Simulation summary

Formula  System  Theory  Remark  Ti 2p3/2 BE shift from the substrate line (initial-state part only) [eV]
clean anatase-TiO2(101) slab  surface Ti atom (bonded to 5 O, and to N of the adsorbate; 0.6 Å below the adsorbate-free surface's top heavy atom; one of 3 alike) beside the adsorbed product of the step Ta(NMe2)5 → Ta(NMe2)4* + NMe2*, at a coverage of 0.86/nm²  r²SCAN ΔSCF on r²SCAN+rVV10 geometries  its lab check passed, but had no case like this; the product may have lower forms; less sure for a transition metal in a compound  -0.13